Simulation summary

Hf₂SrBaO₆ (space group Cmmm) was studied in vdW-DF-cx (remark: doubtful), where its direction-averaged hole mass mh (harmonic mean) equals 1.352 m_0.

Cu₂Y₄NaKS₈ (space group Amm2) was studied in PBE, where its direction-averaged hole mass mh (harmonic mean) equals 0.683 m_0.

A free-standing 2D crystal of MgSn₃O₄ (space group Amm2) (1 ML) was studied in PBE+D3(BJ) (remark: doubtful), where its direction-averaged hole mass mh (harmonic mean) equals 8.890 m_0.

Within PBEsol, HfMgO₃ (space group I4/mcm) (remark: doubtful) is found to have a direction-averaged hole mass mh (harmonic mean) of 0.748 m_0.